Formula; Space group; Method; Density of states within about 0.2 eV of the Fermi level [states/eV per atom]; Mean Fermi velocity [10⁵ m/s]
AlGePd2; C222; BLYP; 0.447; 5.997